Computed values

At the HSE06 level, Mo4W5Ir3Pt3Al9 (P1, No. 1) shows an energy of mixing from Mo3IrPtAl3 and W3IrPtAl3 in the P3 structure of -0.970 meV/atom.